HSE06 hybrid DFT gives rhombohedral GaGeSe (R-3m, No. 166) a calculated direct band gap of 1.02 eV.
the study of a defect (r²SCAN+rVV10, against HSE06's band edges) predicts that interstitial Cu in HgCdTeS (R3m) has a defect formation energy (DFE) with EF at the center of the band gap, under defect-favoring growth conditions of 0.61 eV and an interstitial E_f at EF = Eg/2 (elemental chemical potential) of 0.61 eV.
RPBE predicts that orthorhombic Ca2Pd2Ag (Immm, No. 71) has a DFT-RPBE adsorption energy E_ads of N of 0.99 eV.
r2SCAN meta-GGA gives orthorhombic Ni5Si (Cmmm, No. 65) a largest atom-resolved magnetic moment of 0.46 μB, a magnetic polarization J of 0.35 T, an absolute spin polarisation at the Fermi level of 53 % and a ferromagnetic stabilization energy relative to the lowest competing magnetic order of 15 meV per magnetic atom.